formula	symmetry	case	method	remark	result
Ru	P63/mmc	free-standing 3.05 nm thick (10-10) film, 26 atomic layers, both faces Ru-terminated and cut 0.78 Å above the next layer	RPBE on rescaled r²SCAN geometries	this method missed its lab check on elements' work functions	work function 4.60 eV
hydroxylated wurtzite ZnO(0001) (5.6 bridging OH/nm²)	-	band of the bend of OH bonded to three Zn (mixed with the bend of OH bonded to Mo and Zn; the lower in wavenumber of 2 such; one mode per cell) at the reacting site after the step O-H* + MoO2Cl2 → O-MoO2Cl* + HCl, in-plane cell area of 1.1 nm²	rev-vdW-DF2	such values missed their lab check in r2SCAN+rVV10; the slab has an unscreened polarization field; the product may have lower forms	harmonic wavenumber 491 cm-1
splitting of surface-bound BH into boron and hydrogen adatoms on the (211) face of iridium precovered with 14.6 fluorine atoms per square nanometer	-	in-plane cell area 1.09 nm²	optB88-vdW//rev-vdW-DF2	the same calculation in rev-vdW-DF2 missed its lab check on clean surfaces' barriers; the layer rearranges into a higher form than its reference, and a lower one may exist; the layer has a lower arrangement that the search missed; the layer rearranges into a lower form than its reference; the top lies below the separated reactants or products	activation barrier from the adsorbed reactant 0.75 eV
InGaZnO4 (amorphous, quench rate = 3 K/ps)	-	O atom (bonded to 2 In and 1 Ga; 2.90 Å from the defect) at an O vacancy holding one H (charge +1; as H on metal; the missing O was bonded to 3 In and 1 Zn; nearest metals Zn at 2.0 Å, In at 2.0 Å, In at 2.7 Å, In at 3.1 Å and Ga at 3.3 Å)	LAK on r²SCAN geometries	such values missed their lab check; a learned potential made the glass	quadrupole coupling C_Q of ¹⁷O 5.60 MHz